Computed values

cubic ruthenium monosilicide [Pm-3m], vacancy-mediated Fe diffusion, substituting for Ru, as a complex with a vacant Ru site by RPBE on r²SCAN geometries (remark: the same calculation in r2SCAN missed its lab check; an upper bound) => Q at fixed vacancy concentration 3.46 eV
Li/V co-doped zinc-blende AlN (12.5% Li and 12.5% V, as fractions of cation sites), 0 GPa, Al36Li6V6N48 quasirandom supercell, single configuration by r²SCAN+rVV10 (remark: not checked against measurements) => a-axis length 4.393 angstrom
reaction Rh(Cp)* → Rh* + (Cp)* on Rh(211) by harmonic transition-state theory on RPBE//rev-vdW-DF2 (remark: an adsorbate's ring lies on the surface, and has nearly left its metal) => log10 of the forward rate constant in s⁻¹ at 200 °C 6.6, log10 of the forward rate constant in s⁻¹ at 300 °C 7.6, log10 of the forward rate constant in s⁻¹ at 400 °C 8.4
amorphous organosilicate dielectric (SiCOH) averaging 0.33 methyl groups per silicon atom (simulated as Si30C10O55H30), reaction Si-O + HBr → Si-Br + H-O of one molecule with one Si-O bond, mean value for 3 representative bonds by PBE0-D3(BJ) on r²SCAN+rVV10 geometries (remark: the same calculation in r2SCAN+rVV10 missed its lab check on reaction energies; the glass is a bond-switching model; at some sites the attacked bond doesn't fully break) => overall reaction energy from the free gas molecule and guest-free glass to the product (negative if downhill) 1.16 eV
a-InGaZnO4 (low density, 5.53 g/cc), O atom (neighbours Ga at 1.83 Å (which has 4 O), Zn at 2.05 Å (4 O), In at 2.31 Å (4 O), In at 2.60 Å (6 O); 3.31 Å from the defect) at an O vacancy holding one H (charge 0; as H on metal; the missing O was bonded to 2 In and 1 Ga; nearest metals In at 1.7 Å, In at 2.1 Å, Ga at 2.9 Å, Zn at 3.0 Å and Ga at 3.1 Å) by LAK on r²SCAN geometries (remark: not checked against measurements; a learned potential made the glass; it may ionize in a larger cell; this form is never the stable one in HSE06) => ¹⁷O isotropic hyperfine coupling constant -53.2 MHz, principal ¹⁷O HFCC (smallest in magnitude) -45.2 MHz, intermediate-magnitude principal value of the ¹⁷O hyperfine tensor -45.6 MHz, principal value of A(¹⁷O) with the largest magnitude -68.9 MHz
oxidation of the Si-Si bond of cluster-model SiGe, SiF3-Si(SiH3)2GeH3, by the HO2⁻ ion in water, 3 additional explicit water molecules, 1 M etchant, stepwise oxidation by r²SCAN-D4/SMD//B3LYP-D4 (remark: this method missed its lab check) => G(reactant complex) − G(separated reactants) at 25 °C 16.9 kJ mol⁻¹, free energy ΔG of the reaction intermediate referenced to infinitely separated reactants (adduct, 25 °C) -59.8 kJ mol⁻¹, free energy of the second transition state (Si–O bond forming, Si–Si and O–O bonds breaking, hydrogen transfer) with respect to the isolated reactants at 25 °C -65.3 kJ mol⁻¹, G(product complex) − G(separated reactants) at 25 °C -561.8 kJ mol⁻¹
surface reaction CCH2CHCCCHCHC* + O* ⟶ CCHCHCCCHCHC* + OH* on the Ir(100) slab by rev-vdW-DF2 (remark: not checked against measurements) => reaction energy for separately adsorbed reactants and products -0.20 eV
hafnon (hafnium silicate), V_Hf-Si_Hf, charge 0, spin 1, about C1 symmetry, nucleus: Hf with 8 O at 1.98 to 2.38 Å, 3.98 Å from the atom with the most spin by DD-PBE0 on HSE06 geometries => net spin within the atom's Voronoi cell -0.008 electrons
a-InGaZnO (In:Ga:Zn = 1:3:6), Zn atom (bonded to 3 O; to 4 O without the defect; 1.36 Å from the defect) at an O vacancy with one H 4.2 Å away (charge -1; as H on metal; the missing O was bonded to 1 Ga and 3 Zn; the metals nearest to the vacant site are Zn at 1.4 Å, Zn at 1.4 Å, Zn at 1.6 Å, Zn at 3.4 Å and Zn at 3.4 Å) by DFT (r2SCAN) (remark: such values missed their lab check; a learned potential made the glass; metals trap two of the electrons, and in HSE06 such forms are almost never as stable as charge +1) => electric quadrupole interaction constant C_Q(⁶⁷Zn) 13.3 MHz, EFG asymmetry parameter η 0.70
gas-phase dissociative ionization e⁻ + Ti(NH2)2(NMe2) → Ti(NH2)2 + NMe2⁺ (rearranged) + 2 e⁻ by B2GP-PLYP-D3(BJ)//ωB97X-D3(BJ) (remark: not checked against measurements) => thermodynamic threshold (T = 0 K) 9.40 eV
HfO2 [Pca21], N on O's site next to interstitial H, charge +2, at a 3-fold site of O, C1 symmetry, local vibrational mode: the 3rd highest of 4, a bend or wag of H across its bond to N by PBEsol at r²SCAN's lattice => harm. freq. 871 cm⁻¹
SnF4(001) surface, reaction Sn* + 4 F* + 2 SiBr4(g) → Sn vacancy + SnF2Br2(g) + 2 SiFBr3(g) at a top Sn atom (originally bonded to 6 F), 1.65 nm² surface cell by r²SCAN+rVV10 (remark: this method missed its lab check on which materials etch) => overall reaction energy per removed atom 2.30 eV
a-InGaO (In:Ga = 2:1), Ga atom (bonded to 4 O; 3.90 Å from the defect) at interstitial H (charge -1; as H on metal; nearest metals In at 1.8 Å, In at 2.0 Å, In at 2.1 Å, Ga at 3.2 Å and In at 3.5 Å) by DFT (r2SCAN) (remark: such values missed their lab check; a learned potential made the glass; usually not the lowest form at this charge) => nuclear quadrupole coupling constant C_Q of ⁷¹Ga 19.5 MHz, EFG asymmetry parameter η 0.84
the gas-phase abstraction Ga(CH3)3 + NH2 → Ga(CH2)(CH3)2 + NH3 by PW6B95-D3(BJ)//ωB97X-D3(BJ) => heat of reaction ΔH at 298 K -30.6 kJ mol⁻¹
substitutional C on an O site with added H near the amorphous Al2O3/amorphous InGaZnO4 interface, 0.1 angstroms inside the InGaZnO4 (amorphous) from interface 2 by HISS (remark: one site in one model; includes a wider rearrangement of the stack; an unsure charge correction; its depth differs with its charge; the passivant doesn't stay bonded at the defect; not checked against measurements) => binding energy of H relative to a free H atom (positive if bound), Fermi level at the VBM of amorphous InGaZnO4 5.75 eV, E_b(H) at E_F = midgap of a-InGaZnO4 (vs. free H atom, E_b > 0 means bound) 3.98 eV
Al-on-Ga substitution close to the Al2O3/GaN(0001) heterointerface, 0.8 Å into the GaN from interface 1, the Ga face, (0001), of GaN against Al2O3, at a site bonded to 3 N + 1 O, Fermi level at the VBM of GaN, against fcc Al and α-Ga by HISS (remark: one site in one model; a hybrid's energy for a metal is a doubtful reference; not checked against measurements) => E_form(q = 0) -2.07 eV
m-zirconia, O_i-Hf_Zr, charge -1, spin 1/2, about C1 symmetry, nucleus: Zr with 8 O at 2.07 to 2.33 Å, 2.11 Å from the atom with the most spin by hybrid DFT (HSE06) (remark: this charge is never the stable one) => ⁹¹Zr nuclear quadrupole coupling constant (NQCC) 25.4 MHz, EFG asymmetry parameter η 0.18, net spin within the atom's Voronoi cell -0.018 electrons, local s-channel spin population (PAW-sphere projection) -0.004 electrons, p-orbital spin population in the atom's PAW sphere -0.001 electrons, d-orbital spin population in the atom's PAW sphere -0.014 electrons
α-quartz silica, K_i-Zr_Si, lowest-energy structure taken separately for each charge by hybrid DFT (HSE06) (remark: depends on the cell's size; not checked against measurements) => defect relaxation volume in charge state +1 at E_F = E_VBM 51.4 Å^3, relaxation volume in charge state +1 with the Fermi level at the conduction band minimum 68.2 Å^3, gradient of formation energy against tensile biaxial strain, (001) plane, charge +1, p-type limit (E_F at VBM) -202 meV/%, strain sensitivity of the defect formation energy under [100] uniaxial tensile stress, signed minimum over orientations (q = +1, Fermi level at VBM) -138 meV/%, upper limit over orientations of the formation energy vs. tensile strain slope, uniaxial stress along [100], charge +1, Fermi energy at the valence band edge -32 meV/%
cubic yttrium oxide, O_i-Si_Y, lowest-energy structure taken separately for each charge by DFT (r2SCAN) (remark: not checked against measurements) => trap level E_t − E_v (1+/1-) 0.98 eV, pressure coefficient of the (+1/-1) transition level relative to the valence band maximum 22 meV/GPa, pressure derivative of the (+1/-1) level depth below the conduction-band minimum 5 meV/GPa
the transition state of the gas-phase protolysis Ta(CH3)3Cl2 + HCOOH → Ta(HCOO)(CH3)2Cl2 + CH4, singlet path by ωB97X-D3(BJ) => imaginary frequency magnitude 730 cm⁻¹, Σq_Hirshfeld (atoms of reactant 1) -0.07 e
hexagonal tantalum disilicide [P6222], suspended (0001)-oriented film, 1.31 nm in thickness,, 6-layer slab at 300 K, current in the [11-20] direction by PBEsol + non-self-consistent spin-orbit coupling on rescaled r²SCAN geometries (remark: not checked against measurements) => ballistic conductance divided by width (G_b/W) 8.41 G₀/nm, area-normalized ballistic conductance 0.498 ×10¹⁵ S/m², ballistic conductance per unit area normalised by its bulk value 1.34, σ/σ_bulk (same constant τ) 0.979
diffusion of the pair of substitutional Mg and a vacancy on Si sites along the (011) twin boundary in MnP-type NiSi by RPBE (remark: not checked against measurements) => migration activation energy E_a,m parallel to [100] 1.42 eV, migration activation energy E_a,m parallel to [01-1] 1.42 eV, lowest-direction migration energy relative to bulk 0.19 eV, migration barrier in the easiest direction minus the bulk's, plus the segregation energy -0.16 eV
aqueous Sc-N scission with HF as the etching species (Sc(OH)2(H2O)-NHSc(OH)2(H2O) cluster for ScN), microsolvated by 3 extra waters, 1 mol/L etchant, metal binds the entering ligand first by ωB97M-V/SMD//B3LYP-D4 (remark: this method missed its lab check; includes the metal's uptake of water; the metal may hold too few waters; forms with a further bridge, which can be much lower, were left out) => free energy of the Sc–F bond-forming transition state TS1 relative to the isolated reactants at 25 °C -65.4 kJ mol⁻¹, G_rel of transition state 2 (H transfer and Sc–N bond rupture, 25 °C, zero at the isolated reactants) -66.7 kJ mol⁻¹, G(product complex) − G(separated reactants) at 25 °C -179.2 kJ mol⁻¹
Ga vacancy near the interface of Si3N4 on the polar faces of Al0.25Ga0.75N, 0.7 Å into the Al0.25Ga0.75N from interface 1, the metal face, (0001), of Al0.25Ga0.75N against Si3N4, at a site bonded to 4 N, Fermi level at the VBM of Al0.25Ga0.75N, against α-Ga by hybrid DFT (HSE06) (remark: one site in one model; a hybrid's energy for a metal is a doubtful reference; not checked against measurements) => E_form(q = 0) 7.66 eV, E_form(q = -1) 9.34 eV, E_form(q = -2) 11.62 eV, E_form(q = -3) 14.45 eV